First-principles data

Calculations on the SnGaAu2La (100) surface (#129) (6.8 Å slab) with r2SCAN+SOC yield a workfunction of 3.98 eV.

With r2SCAN, we obtain for the PdY2Ge (010) surface (#38) (11.6 Å slab) a surface energy γ of 1.45 J/m².

With r2SCAN+rVV10, we obtain for Pb at the In position (Pb_In) in InS (#58) (1 of 16 replaced) (remark: doubtful) a substitution energy of 1.05 eV.

Calculations on the (10-10) surface of EuCdSn (P63mc) (12.7 Å film) with HISS (remark: doubtful: it includes the strain energy of another functional's geometry) yield a surface energy γ of 1.14 J/m².